DFT results

We ran DFT-PBEsol on a neutral Se vacancy (site 1 of 3) in Pb₄Sn₂Se₃Te₃ in No. 1 (supercell size: 24 atoms) and found that its average displacement of first-nearest-neighbor atoms away from the defect site is -0.058 Å and its displacement d_max of the most displaced host atom is 0.270 Å. We ran PET-OMat-S (machine-learned potential) on a neutral Pd vacancy (site 2 of 5) in VPd14Al in P4/mmm (32-atom cell, from the pure elements) and found that its ΔEf is 1.19 eV. We ran PET-OMAD-S (machine-learned potential) on a neutral vanadium vacancy in VPdS₂ in No. 187 (36-atom supercell, elemental reference states) and found that its ΔEf is 4.84 eV. When Ti₂Ru₄PtAl₃ (112̄0) in No. 160 (film thickness 6.4 Å) is calculated with hybrid DFT (HSE06), the mean density of states in a window of roughly ±0.2 eV centred on EF is 0.338 states/eV per atom. When Se substituting for Ge in stannite Cu2HgGeS4 in I-42m (1 in 5) is calculated with DFT (r2SCAN), the energy of substitution is 2.77 eV. We ran DFT (r2SCAN) on Lu substituting for Sr in LiSrP in P-6m2 (1 in 8) and found that its energy of substitution is 0.74 eV. We ran DFT (r2SCAN) on BeCd₄SeS₄ in No. 1 and found that its S-wave velocity of the polycrystalline material is 2.174 km s⁻¹ and its Debye characteristic temperature from elastic data is 254.4 K. When a neutral Sn vacancy (site 2 of 5) in Sn5Ge3Si4 in Pm (24-atom cell, from the pure elements) is calculated with DFT-PBEsol, the ΔEf is 1.54 eV. Measurements on DyTl (Pm-3m) find a = 3.743 Å (CsCl type, X-ray diffraction). When DyTl in No. 221 is calculated with DFT-PBEsol, the unit-cell parameter a is 3.772 Å, the ρ is 11.35 g/cm3, the average distance from each atom to its closest neighbor is 3.267 Å and the separation of the closest pair of atoms is 3.267 Å. When SrMn₂F₆ in No. 162 is calculated with DFT (r2SCAN), the heat of formation is -3.32 eV atom⁻¹. We ran mBEEF on substitutional Cu on the Fe site in TiNbFe₄ in No. 216 (1 out of 16) (remark: doubtful) and found that its mean density of states in a window of roughly ±0.4 eV centred on EF is 0.885 states/eV per atom, its spin polarisation in the vicinity of the Fermi level is -22.43 %, its net spin magnetisation per cell is 22.14 Bohr magnetons and its largest on-site spin moment is 2.305 Bohr magnetons. When SrCa₄O₅ (010) in No. 12 (film thickness 3.4 Å) is calculated with DFT (r2SCAN), the γ_surf is 1.25 J/m2. We ran hybrid DFT (HSE06) on a neutral Ti vacancy (site 4 of 4) in HfTi₄C₂N₃ in No. 160 (40-atom supercell, elemental reference states) (remark: doubtful: it includes the strain energy of another functional's geometry) and found that its ΔEf is 6.40 eV. When Rb₂AgNbS₄ (010) in No. 70 (film thickness 10.1 Å) is calculated with DFT-PBEsol, the VBM depth below vacuum is 4.87 eV. When a neutral Co vacancy (next to 1 Co and 7 Sn) in Co₃Sn₄ in No. 166 (supercell size: 28 atoms) is calculated with PBEsol+DMFT, the largest screened d-shell local moment in the paramagnetic phase is 0.515 Bohr magnetons and the largest equal-time local magnetic moment of any d shell is 1.474 Bohr magnetons. We ran AM05 on substitutional Mn on the Mo site in Nb₃Mo in No. 225 (1 out of 8) and found that its mean density of states in a window of roughly ±0.4 eV centred on EF is 1.089 states/eV per atom.